Computed values

At the PBEsol on rescaled r2SCAN geometries level, a free-standing 1.05 nm diameter [10-10] nanowire of hexagonal rhenium (Re) (P63/mmc) (temperature 300 K, axial current flow, 28 atoms in the 1D unit cell) (remark: not checked against measurements; functionals differ widely on its moments) shows a ballistic conductance Gb of 8.09 G₀, a specific ballistic conductance Gb/A of 0.732 ×10¹⁵ S/m², a ratio of ballistic conductance per cross-sectional area to that of the bulk of 0.633 and an electrical conductivity normalized to the bulk value for the same constant relaxation time of 0.250.
At the PBEsol on rescaled r2SCAN geometries level, a free-standing 0.82 nm diameter [100] nanowire of HfSi2 (Cmcm) (12 atoms per repeat, as Hf4Si8, 300 K, current along the wire) (remark: not checked against measurements; partly reconstructed from the ideal cut) shows a ballistic conductance Gb of 3.30 G₀, a specific ballistic conductance Gb/A of 0.487 ×10¹⁵ S/m², a ratio of ballistic conductance per cross-sectional area to that of the bulk of 1.30 and an electrical conductivity normalized to the bulk value for the same constant relaxation time of 0.555.